Calculated properties

At the GW (G0W0 from PBEsol) level, Ba₃La₄O₉ (R3) shows a theoretical smallest direct gap of 4.302 eV. According to PBEsol, Ir₃Co (I4/mmm) (+1% [001] uniaxial strain) has a net magnetic moment of 0.30 μB/atom. According to HSE06, Ag2AlGaO4 (P2/m) has a mean distance from the Ga site to its 6 nearest neighbours of 1.988 Å. At the PBEsol level, Zr₃Pd₄As₄ (I-42m) shows a formation energy of -0.74 eV/atom. At the HSE06+D3(BJ) level, Ta₂CSeTe (P3m1) (remark: doubtful: it includes the strain energy of another functional's geometry) shows a formation energy of -0.77 eV/atom. According to r²SCAN, Pb₄CdTe₅ (I4/mmm) ((001) in-plane biaxial strain of -1%) has an energy relative to the unstrained cell of 2.571 meV/atom and a mean in-plane stress, positive in tension of -1.196 GPa. According to SevenNet-0 (machine-learned potential), Sn3Sb (I-42d) has an elastic constant C11 of 57.95 GPa, an elastic constant C12 of 35.91 GPa, an elastic constant C13 of 27.20 GPa, an elastic constant C33 of 71.32 GPa and an elastic constant C44 of 2.14 GPa. According to r²SCAN, LaAu₂Li₂ (I4/mmm) ((001) in-plane biaxial strain of +1.6%) has a lattice constant a of 4.077 Å, a lattice constant c of 12.95 Å, a density of 8.434 g/cm³, a mean distance to the nearest neighbour of 2.819 Å, a shortest distance from Li to its first shell of neighbours of 2.718 Å and a longest distance from Li to its first shell of neighbours of 2.883 Å.